Computed values

Compound & Case & Method & Remark & Result \\
\hline
monoclinic zirconium(IV) oxide & pair made of a C-on-O substitution and an Y-on-Zr substitution, charge -1, on the O site with 4 Zr at 2.15 to 2.27 Å, atom: C with 1 O at 1.57 Å, 3 Zr at 2.09 to 2.32 Å and 1 Y at 2.44 Å, part of the defect & r2SCAN ΔSCF & such values missed their lab check & initial-state part of the C 1s shift (relative to interstitial C at charge +4) -8.31 eV \\
TiN(111), with a full layer of O in the places of the next N, and H on one O in three & C atom (in C4H12N, which has no bond to the surface; bonded to 2 H and 2 C; one of 2 alike) of reacted BuNH2 (turned into C4H12N (with H from the slab, with no bond to the surface)), coverage 1.08 per nm² & r2SCAN ΔSCF on r2SCAN+rVV10 geometries & not checked against measurements; an idealized termination; other products may be lower & initial-state part of the C 1s shift (relative to C bonded to 2 H and 2 C in gaseous BuNH2, a mean over 2 such atoms, after adding the adsorbate-free surface's work function) 0.99 eV \\